According to r²SCAN, Y2FeIrSi2 in P-4m2 has an E_f of -0.8 eV atom⁻¹.

According to r²SCAN, YMgCo in Cmcm has a D(EF) of 0.43 per eV per atom.

According to r²SCAN, Li4Pt2CdZn in P-4m2 has an average volume of lithium atoms by Bader partitioning of 3.4 Å3, an average volume of platinum atoms by Bader partitioning of 32.1 Å3, an average volume of cadmium atoms by Bader partitioning of 23.1 Å3 and an average volume of zinc atoms by Bader partitioning of 16.2 Å3.

According to r²SCAN, La6Zn7 in R-3m has a La 5d projected DOS at the Fermi level (states/eV per La atom) of 1.26, a La 4f projected DOS at the Fermi level (states/eV per La atom) of 0.15 and a Zn 3d projected DOS at the Fermi level (states/eV per Zn atom) of 0.010.

According to r²SCAN, Ba3RuN3 in P63/m has a n(Ba 5p) per atom summed over filled states of 6.0, a centre of gravity of the occupied Ba 5p states with respect to the Fermi energy of -13.82 eV, a n(Ru 4d) per atom summed over filled states of 6.3, a centre of gravity of the occupied Ru 4d states with respect to the Fermi energy of -4.18 eV, a n(N 2p) per atom summed over filled states of 4.3 and a centre of gravity of the occupied N 2p states with respect to the Fermi energy of -3.60 eV.

According to r²SCAN, LaPdCrO6 in P-31c has an electron effective mass m* of 2.60 m0.

At the r²SCAN level, MgPd6In in I4mm (remark: metallic, and in good metals electrons carry most of the heat) shows a ratio of bulk modulus to shear modulus of 3.33, a longitudinal sound velocity vL of 4.53 km/s, a transverse speed of sound of 2.10 km/s, a mean sound velocity vm of 2.36 km/s, a Debye temp. of 282 K and a minimum lattice thermal conductivity of 0.78 W m⁻¹ K⁻¹.

At the r²SCAN level, Sr3Ir2Zn4 in C2/m shows a ρλ product along the least favorable axis of 34.3 ×10⁻¹⁶ Ω m².

According to r²SCAN, La2Ag4Al5 in Immm has a Drude plasma frequency of 3.21 eV, a √⟨v_F²⟩ of 5.65 ×10⁵ m/s, a ρλ of 28.8 ×10⁻¹⁶ Ω m², a lowest free-carrier plasma energy of 2.58 eV, a maximum Drude plasma frequency of 3.59 eV and a resistivity–mean free path product along the best axis of 24.4 ×10⁻¹⁶ Ω m².

At the r²SCAN+rVV10 level, Rb2Ag2NpTe4 in C2/m shows a n(Rb 4p) per atom summed over filled states of 6.0, a mean energy of the filled rubidium 4p states measured from the valence band edge of -11.48 eV, a n(Ag 4d) per atom summed over filled states of 9.9, a mean energy of the filled silver 4d states measured from the valence band edge of -4.07 eV, a n(Np 6d) per atom summed over filled states of 2.3 and a n(Np 5f) per atom summed over filled states of 4.0.

According to r²SCAN, La3Co in Cmcm has a D(EF) of 1.22 per eV per atom.

At the r²SCAN level, TiWP2 in P-3m1 shows a D(EF) of 0.41 per eV per atom.

According to r²SCAN, Sc3ZnC in Imma has an interband contribution to ε2 at 3 eV of 14 and an interband contribution to ε2 at 5 eV of 9.3.

At the r²SCAN+U level, Na2ZnMn2O6 in C2/m shows a magnetic moment on the manganese atom of 2.68 Bohr magnetons.

At the r²SCAN+U+rVV10 level, TlMoCl6 in R-3m shows an opposite-spin valence band edge below the VBM of 0.44 eV and an energy of the other spin channel's band edge above the conduction band minimum of 0.76 eV.

At the r²SCAN+U level, AgCu4F7 in Imm2 shows a Vzz at the Ag nucleus of 3.16 ×10²¹ V/m² and a quadrupole asymmetry parameter for silver of 0.43.

According to r²SCAN+U, Li2SrNpBr8 in P-1 has a mean Bader charge on lithium atoms of 0.90 e, a mean Bader charge on strontium atoms of 1.61 e, a mean Bader charge on neptunium atoms of 2.18 e and a mean Bader charge on bromine atoms of -0.70 e.

According to r²SCAN+rVV10, BaAuBi in P63/mmc has a mean Bader charge on barium atoms of 1.35 e, a mean Bader charge on gold atoms of -0.82 e and a mean Bader charge on bismuth atoms of -0.53 e.

According to r²SCAN, YScCTe in P-6m2 has an E_f of -1.0 eV atom⁻¹.

According to r²SCAN+rVV10, C2H6ONCl in P21/m has an elastic stiffness C44 of 6.8 GPa, an elastic stiffness C55 of 6.3 GPa, an elastic stiffness C66 of 2.1 GPa, an elastic stiffness C15 of 8.1 GPa, an elastic stiffness C25 of 1.0 GPa and an elastic stiffness C35 of 5.2 GPa.

According to r²SCAN, the 193Ir Mössbauer spectrum of Sc4NiIr2Zn in R-3m has an Ir Mössbauer isomer shift with respect to iridium metal of 2.08 mm/s.

At the r²SCAN level, La2AuGe in Fm-3m shows a mean atomic volume of 27 Å³ per atom.

According to r²SCAN, FePd9Ag2 in P4/mmm has a Drude plasma frequency of 5.26 eV, a √⟨v_F²⟩ of 4.27 ×10⁵ m/s, a ρλ of 10.1 ×10⁻¹⁶ Ω m², a lowest free-carrier plasma energy of 5.14 eV, a maximum Drude plasma frequency of 5.32 eV and a resistivity–mean free path product along the best axis of 9.83 ×10⁻¹⁶ Ω m².

At the r²SCAN+rVV10 level, C12H13NO3S in P21 shows a shortest H–N distance of 1.02 Å, a shortest C–H distance of 1.08 Å, a shortest C–O distance of 1.21 Å, a C–C nearest-neighbor distance of 1.38 Å and a shortest C–S distance of 1.77 Å.

According to r²SCAN, Au2InAl in P21/m has a mean atomic volume of 19 Å³ per atom.

At the r²SCAN+rVV10 level, C13H17ClN4O in P-1 shows a shortest H–Cl distance of 1.97 Å.

At the r²SCAN level, ScCu2Ge2 in P4/nmm shows a Drude plasma frequency of 4.19 eV, a √⟨v_F²⟩ of 5.91 ×10⁵ m/s, a ρλ of 17.9 ×10⁻¹⁶ Ω m², a lowest free-carrier plasma energy of 2.34 eV, a maximum Drude plasma frequency of 4.86 eV and a resistivity–mean free path product along the best axis of 13.7 ×10⁻¹⁶ Ω m².

According to r²SCAN, Sc4Co2NiIr in R-3m has an E_f of -0.6 eV atom⁻¹.

At the r²SCAN+rVV10 level, C16H13NO3 in P-1 shows a mean atomic volume of 9 Å³ per atom.

According to r²SCAN, Eu3In2O7 in Cmc21 has a Vzz at the In nucleus of 2.48 ×10²¹ V/m², a quadrupole asymmetry parameter for indium of 0.51, an In quadrupolar coupling constant CQ (absolute value) of 46.2 MHz and a highest NQR transition frequency for In of 7.54 MHz.

At the r²SCAN level, Zr3IrAu2Al3 in P-62m shows a bulk modulus B0 of 153 GPa.

According to r²SCAN shifted to the HSE06 gap, Y2OSeF2 in P63/m has a refractive index in the long-wavelength limit of 2.11, a clamped-ion dielectric permittivity ε(∞) of 4.46, a refractive index at 589 nm of 2.18, a long-wavelength refractive-index anisotropy of 0.102, a birefringence at 589 nm of 0.124 and an Abbe number Vd of 22.